| crystal | symmetry | method | result |
|---|---|---|---|
| Zn<sub>3</sub>Pd<sub>4</sub>Sc<sub>2</sub> | C2/m | r2SCAN | Sc 3d projected DOS at the Fermi level (states/eV per Sc atom) 0.66; Pd 4d projected DOS at the Fermi level (states/eV per Pd atom) 0.11; Zn 3d projected DOS at the Fermi level (states/eV per Zn atom) 0.006 |
| YZr2Ag | P4mm | r2SCAN | Y 4d projected DOS at the Fermi level (states/eV per Y atom) 0.97; Zr 4d projected DOS at the Fermi level (states/eV per Zr atom) 0.67; Ag 4d projected DOS at the Fermi level (states/eV per Ag atom) 0.035 |
| SnGaAg<sub>14</sub> | Amm2 | r2SCAN | Ag 4d projected DOS at the Fermi level (states/eV per Ag atom) 0.038; Ga 4s projected DOS at the Fermi level (states/eV per Ga atom) 0.14; Ga 4p projected DOS at the Fermi level (states/eV per Ga atom) 0.43; Sn 5s projected DOS at the Fermi level (states/eV per Sn atom) 0.11; Sn 5p projected DOS at the Fermi level (states/eV per Sn atom) 0.43 |
| PtBa<sub>2</sub>Ge | P2<sub>1</sub>/m | r2SCAN | Ba 5d projected DOS at the Fermi level (states/eV per Ba atom) 0.24; Pt 5d projected DOS at the Fermi level (states/eV per Pt atom) 0.072; Ge 4s projected DOS at the Fermi level (states/eV per Ge atom) 0.013; Ge 4p projected DOS at the Fermi level (states/eV per Ge atom) 0.17 |
| In<sub>2</sub>Ir<sub>2</sub>RhY<sub>3</sub>Ge | Amm2 | r2SCAN | Ge 4p projected DOS at the Fermi level (states/eV per Ge atom) 0.49 |
| TiNi6Al6 | Immm | r2SCAN | Ti 3d projected DOS at the Fermi level (states/eV per Ti atom) 1.30; Ni 3d projected DOS at the Fermi level (states/eV per Ni atom) 0.52; Al 3p projected DOS at the Fermi level (states/eV per Al atom) 0.29 |
| MoTa<sub>4</sub>Se<sub>10</sub> | R3m | r²SCAN+rVV10 | Ta 5d projected DOS at the Fermi level (states/eV per Ta atom) 1.03; Mo 4d projected DOS at the Fermi level (states/eV per Mo atom) 0.067; Se 4p projected DOS at the Fermi level (states/eV per Se atom) 0.12 |
| Ni2AuSi4 | R-3m | r2SCAN | Ni 3d projected DOS at the Fermi level (states/eV per Ni atom) 0.16; Au 5d projected DOS at the Fermi level (states/eV per Au atom) 0.089; Si 3p projected DOS at the Fermi level (states/eV per Si atom) 0.17 |
| Eu<sub>3</sub>Ge<sub>2</sub>As<sub>4</sub> | P2<sub>1</sub>/c | r²SCAN+rVV10 | Eu 5d projected DOS at the Fermi level (states/eV per Eu atom) 0.12; Eu 4f projected DOS at the Fermi level (states/eV per Eu atom) 0.91; Ge 4s projected DOS at the Fermi level (states/eV per Ge atom) 0.031; Ge 4p projected DOS at the Fermi level (states/eV per Ge atom) 0.034; As 4s projected DOS at the Fermi level (states/eV per As atom) 0.005; As 4p projected DOS at the Fermi level (states/eV per As atom) 0.078 |
| Zr<sub>6</sub>ON | P-31c | r2SCAN | Zr 4d projected DOS at the Fermi level (states/eV per Zr atom) 0.79; O 2p projected DOS at the Fermi level (states/eV per O atom) 0.041; N 2p projected DOS at the Fermi level (states/eV per N atom) 0.077 |
| titanium(III) sulfide (Ti<sub>2</sub>S<sub>3</sub>) | P-31c | r2SCAN | Ti 3d projected DOS at the Fermi level (states/eV per Ti atom) 1.29; S 3p projected DOS at the Fermi level (states/eV per S atom) 0.092 |
| La<sub>3</sub>CaP<sub>4</sub> | Pm-3m | r²SCAN+rVV10 | Ca 3d projected DOS at the Fermi level (states/eV per Ca atom) 0.17; La 5d projected DOS at the Fermi level (states/eV per La atom) 0.23; La 4f projected DOS at the Fermi level (states/eV per La atom) 0.12; P 3p projected DOS at the Fermi level (states/eV per P atom) 1.01 |
| TiBa<sub>3</sub>P<sub>3</sub> | Cmce | r²SCAN+rVV10 | Ba 5d projected DOS at the Fermi level (states/eV per Ba atom) 0.65; Ti 3d projected DOS at the Fermi level (states/eV per Ti atom) 1.05; P 3p projected DOS at the Fermi level (states/eV per P atom) 0.073 |
| Ti2MnPt | Fm-3m | r2SCAN | Ti 3d projected DOS at the Fermi level (states/eV per Ti atom) 0.92; Mn 3d projected DOS at the Fermi level (states/eV per Mn atom) 1.13; Pt 5d projected DOS at the Fermi level (states/eV per Pt atom) 0.40 |
| Au<sub>2</sub>Nb<sub>2</sub>Ta<sub>3</sub> | P-1 | r2SCAN | Ta 5d projected DOS at the Fermi level (states/eV per Ta atom) 0.85; Nb 4d projected DOS at the Fermi level (states/eV per Nb atom) 0.74; Au 5d projected DOS at the Fermi level (states/eV per Au atom) 0.18 |
| Mo4MnSi3 | I4/mcm | r2SCAN | Mo 4d projected DOS at the Fermi level (states/eV per Mo atom) 0.58; Mn 3d projected DOS at the Fermi level (states/eV per Mn atom) 0.64; Si 3p projected DOS at the Fermi level (states/eV per Si atom) 0.066 |